[PBE+D3(BJ)] Bi2Te2S, sheet (remark: doubtful): hole effective mass mh* harmonically averaged over directions = 0.354 m_e
[GGA-PBEsol] WRuN (P4/nmm), neutral tungsten vacancy, 24-site supercell, all Δμ = 0 relative to the elemental phases: formation energy = -0.53 eV